{"formula": "B2 ScRu", "sg": "Pm-3m", "xc": "r2SCAN", "bulk modulus [GPa]": 152}
{"formula": "ordered Mg0.5Zn0.5La", "sg": "P4/mmm", "xc": "MACE-MPA-0 (machine-learned potential)", "elastic constant C44 [GPa]": 32.60, "Poisson's ratio (Hill average)": 0.275, "longitudinal speed of sound in a polycrystal [km/s]": 3.558, "transverse speed of sound in a polycrystal [km/s]": 1.984, "elastic Debye temperature [K]": 214.4}
{"formula": "Ba3Ta2O8", "sg": "R-3m", "xc": "HSE06", "calculated smallest direct gap [eV]": 6.112}
{"formula": "ordered GeS0.5Se1.25Te0.25", "sg": "P3m1", "xc": "PET-OMAD-S (machine-learned potential)", "remark": "doubtful: it includes the strain energy of another functional's geometry", "energy of formation [eV per atom]": -0.2}
{"formula": "L12 Pt3Ag", "case": "+1.6% biaxial strain parallel to (001)", "xc": "PBEsol", "calculated band gap [eV]": 0.0}
{"formula": "Ga2AlBAs4", "sg": "P-42m", "xc": "PET-OMat-S (machine-learned potential)", "lowest optical phonon at the zone centre (negative if imaginary) [cm⁻¹]": 76.85}
{"formula": "AgHg2GaSe3S", "sg": "Cm", "xc": "PBEsol", "volume [Å³ per atom]": 26}
{"formula": "KCaYF6", "sg": "P-6", "xc": "HSE06", "bulk modulus [GPa]": 75}
{"formula": "Lu3SeP2", "sg": "Immm", "xc": "PET-OMat-S (machine-learned potential)", "remark": "without LO-TO splitting", "top optical phonon [cm⁻¹]": 310}
{"formula": "HfMoNb2Ge2", "sg": "I4mm", "xc": "r2SCAN", "density [g/cm³]": 9.654, "mean distance to the nearest neighbour [Å]": 2.669, "lattice constant a [Å]": 3.806, "lattice constant c [Å]": 14.38, "mean distance from the Mo site to its 5 nearest neighbours [Å]": 2.725}
{"formula": "ScAuGe", "sg": "F-43m", "case": "+0.8% uniaxial strain along [111]", "xc": "GW (G₀W₀@HSE06)", "calculated smallest direct gap [eV]": 1.142}
{"formula": "Sc3In2Al2N7", "sg": "R-3m", "case": "+2% equibiaxial strain in (0001), other strain components zero", "xc": "PBEsol", "remark": "without LO-TO splitting", "top optical phonon [cm⁻¹]": 655}
{"formula": "Y3ScAg6", "sg": "Amm2", "xc": "AM05", "remark": "doubtful: it includes the strain energy of another functional's geometry", "energy of mixing from Sc2Ag3 and Y2Ag3 in the I4/mmm structure [meV/atom]": 9.752}
{"formula": "ordered AgGa0.5Al0.5O2", "sg": "I-4", "xc": "PBEsol", "remark": "without LO-TO splitting", "top optical phonon [cm⁻¹]": 755}
{"formula": "TaTiMn4", "sg": "F-43m", "xc": "PBEsol", "energy of formation [eV per atom]": -0.3}
{"formula": "CdZn5Se2Te4", "sg": "P3m1", "xc": "HSE06", "calculated smallest direct gap [eV]": 1.607}